Calculated properties

Within DFT (PBEsol), Ba4Pd8PN3Sb4 (I4mm) is found to have a N(E) within ~0.4 eV of E_F of 0.624 states/eV per atom.